At the HSE06 level, Al_Si^0 in cubic CoAlSi (space group F-43m) (24-site supercell, all Δμ = 0 relative to the elemental phases) (remark: doubtful: it includes the strain energy of another functional's geometry) shows a defect formation energy of 0.4 eV.
At the HSE06 level, a neutral H interstitial in CdHg5Te6 (space group P1) (24-atom cell, from the pure elements) (remark: doubtful: it includes the strain energy of another functional's geometry) shows a defect formation energy of 1.4 eV.
According to PET-MAD-S 1.6 (machine-learned potential), a neutral Zn interstitial in CdZn2Se3 (space group I-4m2) (30-atom cell, from the pure elements) has a defect formation energy of 2.4 eV.
According to r²SCAN+D3(BJ), H_i^0 in hexagonal Ba3As2P (space group P-62m) (36-site supercell, all Δμ = 0 relative to the elemental phases) has a defect formation energy of 0.6 eV.
According to LDA, Ni_Al^0 in hexagonal LaNi2Al3 (space group P6/mmm) (36-site supercell, all Δμ = 0 relative to the elemental phases) (remark: doubtful: it includes the strain energy of another functional's geometry) has a defect formation energy of 0.9 eV.
According to r2SCAN, a neutral Sn vacancy (site 3 of 4) in Sn4SiGe5 (space group Cm) (30-atom cell, from the pure elements) has a defect formation energy of 1.7 eV.
At the LDA level, As_Al^0 (site 2 of 5) in monoclinic Ga2Al5P5As2 (space group Cm) (28-site supercell, all Δμ = 0 relative to the elemental phases) (remark: doubtful: it includes the strain energy of another functional's geometry) shows a defect formation energy of 2.7 eV.
At the N12 level, Li_i^0 in monoclinic InAl5N5P (space group Cm) (36-site supercell, all Δμ = 0 relative to the elemental phases) (remark: doubtful: it includes the strain energy of another functional's geometry) shows a defect formation energy of 1.2 eV.
At the HSE06 level, B_i^0 in orthorhombic Au5Ag (space group Amm2) (36-atom host supercell, Ag-rich regime) (remark: doubtful: it includes the strain energy of another functional's geometry) shows a defect formation energy of 1.5 eV.
According to rVV10, v_Mg^0 in orthorhombic MgSnO2 (space group Aem2) (32-site supercell, all Δμ = 0 relative to the elemental phases) has a defect formation energy of 4.5 eV.
At the HSE06 level, v_Pt^0 in hexagonal Zr2PtGa3 (space group P6_3/mmc) (36-site supercell, all Δμ = 0 relative to the elemental phases) (remark: doubtful: it includes the strain energy of another functional's geometry) shows a defect formation energy of 3.3 eV.
At the HSE06 level, a neutral Si-on-Pt antisite (3-fold site) in Sr2Pt4Si3 (space group C2) (36-atom cell, from the pure elements) (remark: doubtful: it includes the strain energy of another functional's geometry) shows a defect formation energy of 1.4 eV.